Computed values

1. ordered ZrTe₀.₇₅S₀.₂₅ (Pm, #6): DFT-PBEsol DOS within ~0.4 eV of E_F 0.469 states/eV per atom, shear modulus (VRH average) 41.60 GPa, Young's modulus (Voigt–Reuss–Hill average) 109.4 GPa, highest Γ-point phonon frequency of the simulation cell 280.2 cm-1, Hill-averaged Poisson ratio 0.315, longitudinal sound velocity v_l (polycrystalline) 4.599 km/s
2. L12 CrPt₃: DFT-HSE06 DOS within ~0.4 eV of E_F 0.827 states/eV per atom, spin polarization near E_F 48.54 %, highest spin magnetic moment among all atomic sites 3.471 μ_B [measured: ordered moment 2.22 μB (for Cr, 300 K, ordered alloy)]
3. LaLuZrGa₂ (F222, #22): DFT (LDA) DOS within ~0.4 eV of E_F 1.074 states/eV per atom
4. Y3InN (Pm-3m): DFT-PBEsol DOS within ~0.4 eV of E_F 0.382 states/eV per atom, shear modulus (VRH average) 70.10 GPa, Young's modulus (Voigt–Reuss–Hill average) 168.5 GPa, elastic constant C11 193.7 GPa, elastic constant C12 44.55 GPa, elastic constant C44 67.28 GPa